We ran DFT-HSE06 on As substituting for S (next to 3 Sc and 3 Y) in C₂S₂Sc₃Y [P3m1, #156] (doped with 25% arsenic) and found that its theoretical energy gap between occupied and unoccupied states is 0.000 eV.